Simulation summary

CrMnSe₃Tl [P2₁/m, #11] by r²SCAN => chromium 3d band centre (filled states only, valence band top at zero) -2.28 eV, 4p orbital population per Se atom (occupied states) 4.7, selenium 4p band centre (filled states only, valence band top at zero) -2.95 eV
Cl₁₈Nb₆ScTl₂ [R3̄, #148] by r²SCAN => niobium 4d band centre (filled states only, valence band top at zero) -3.59 eV, 3p orbital population per Cl atom (occupied states) 5.4, chlorine 3p band centre (filled states only, valence band top at zero) -5.25 eV
Cl₆LiPbRb [P312, #149] by r2SCAN+rVV10 => chlorine 3p band centre (filled states only, valence band top at zero) -0.93 eV
Cs2BaU2Se7 [I4/mmm] by r2SCAN+rVV10 => uranium 5f band centre (filled states only, valence band top at zero) -1.02 eV, 4p orbital population per Se atom (occupied states) 4.6, selenium 4p band centre (filled states only, valence band top at zero) -1.87 eV
Ba₂NpS₄ [Pbam, #55] by r2SCAN+rVV10 => sulfur 3p band centre (filled states only, valence band top at zero) -1.90 eV
AgLaS₃Sr [Pnma, #62] by r2SCAN+rVV10 => sulfur 3p band centre (filled states only, valence band top at zero) -2.05 eV
NdPrS₄Tl₂ [P2/m, #10] by r2SCAN+rVV10 => sulfur 3p band centre (filled states only, valence band top at zero) -2.38 eV
In2Cr2TiS6 [C2/m] by r²SCAN => titanium 3d band centre (filled states only, valence band top at zero) -3.69 eV, 3p orbital population per S atom (occupied states) 4.7, sulfur 3p band centre (filled states only, valence band top at zero) -3.68 eV
CsGdS2 [R-3m] by r2SCAN+rVV10 => sulfur 3p band centre (filled states only, valence band top at zero) -1.29 eV
CsYZnCl6 [P312] by r2SCAN+rVV10 => chlorine 3p band centre (filled states only, valence band top at zero) -1.10 eV
Cu₂Na₂NpSe₄ [C2/m, #12] by r²SCAN => selenium 4p band centre (filled states only, valence band top at zero) -3.10 eV
Br₃CsLiTl [P2₁/m, #11] by r2SCAN+rVV10 => bromine 4p band centre (filled states only, valence band top at zero) -1.58 eV
Ba₂PaSb₃ [C2/m, #12] by r2SCAN+rVV10 => antimony 5s band centre (filled states only, valence band top at zero) -7.93 eV, 5p orbital population per Sb atom (occupied states) 4.1, antimony 5p band centre (filled states only, valence band top at zero) -1.11 eV
Br₄CsGa [Pnma, #62] by r2SCAN+rVV10 => bromine 4p band centre (filled states only, valence band top at zero) -1.09 eV
ClI₅PaRb₂ [I4mm, #107] by r2SCAN+rVV10 => iodine 5p band centre (filled states only, valence band top at zero) -2.81 eV, 3p orbital population per Cl atom (occupied states) 5.3, chlorine 3p band centre (filled states only, valence band top at zero) -4.13 eV
AgCl₅MnTl [P1̄, #2] by r2SCAN+U+rVV10 => manganese 3d band centre (filled states only, valence band top at zero) -3.24 eV, 3p orbital population per Cl atom (occupied states) 5.5, chlorine 3p band centre (filled states only, valence band top at zero) -2.57 eV